{"compound": "amorphous In-Zn-O (In:Zn = 1:5) containing one interstitial N2 molecule", "system": "average over sites adjacent to voids", "method": "DD-PBE0", "remark": "a learned potential made the glass; not checked against measurements; a lower hop is often missed; one hop doesn't show how mobile it is", "lowest barrier for an elementary N2 migration step at charge 0 [eV]": 1.55}